Sb4SSe2Te3, isolated sheet | LDA (remark: doubtful) | VBM depth below vacuum: 5.41 eV
aluminium trichloride [C2/m], isolated sheet, 3 layers thick | r²SCAN+rVV10 | VBM depth below vacuum: 8.16 eV
(010) SnSi4C2Ge3 surface [Cm], 3.6 Å thick film | r²SCAN | VBM depth below vacuum: 5.05 eV
(110) zinc-blende Si0.5Ge0.5 surface, d_slab = 13.7 Å, hydrogen termination | AM05 | VBM depth below vacuum: 4.31 eV
(11-20) ordered Sn0.25Si0.75 surface [P3m1], d_slab = 6.1 Å, hydrogen termination | GGA-PBE | VBM depth below vacuum: 5.13 eV
(110) ordered Hf0.5Zr0.5O2 surface [I41/a], 7.1 Å thick film | GGA-PBE | VBM depth below vacuum: 5.87 eV
Hf2ZrSe6 [C2/m], sheet, 2 layers | PBE+D3(BJ) | VBM depth below vacuum: 5.45 eV
MoSTe, isolated sheet | PBE+SOC (remark: doubtful) | VBM depth below vacuum: 4.39 eV
(100) Al2GaAs3 surface [I-4m2], 6.0 Å thick film | GGA-PBE | VBM depth below vacuum: 5.24 eV
BiSbS3 [P21/m], isolated sheet, 1 monolayer | HSE06@PBE | VBM depth below vacuum: 6.26 eV
SbAsP2 [P1], isolated sheet, 2 layers thick | r²SCAN+D3(BJ) (remark: doubtful) | VBM depth below vacuum: 3.75 eV
InAl2AsSb2 [I-4m2], (100) surface, 4.3 Å film | LDA | VBM depth below vacuum: 5.04 eV